| formula | space group | method | remark | energy of mixing from IrSbSe and IrAsSe in the P213 structure [meV/atom] |
|---|---|---|---|---|
| Ir4Sb3AsSe4 | R3 | SCAN | doubtful: it includes the strain energy of another functional's geometry | 22.31 |